Calculated properties

YCuZn4 (P-6m2), element: Zn / r2SCAN, harmonic / one-dimensional root-mean-square displacement of zinc at 298 K from r2SCAN: 0.092 Å